DFT results

compound; case; functional; remark; harmonic wavenumber of the band's lowest mode [cm-1]; harmonic wavenumber of the band's highest mode [cm-1]; harmonic wavenumber (as seen by a field normal to the surface) [cm-1]; harmonic wavenumber (as seen by a field parallel to the surface) [cm-1]
α-quartz SiO2(0001) with 9.7 geminal silanols per nm²; band of the antisymmetric Hf-Cl stretch of Cl bonded to Hf (2 modes per cell) at the reacting site after the step O-H* + HfCl4 → O-HfCl3* + HCl, cell area 1.4 nm²; r²SCAN+rVV10; "such values missed their lab check in r2SCAN+rVV10; the product may have lower forms; less sure, as it couples to atoms that were held"; 342; 373; 350; 370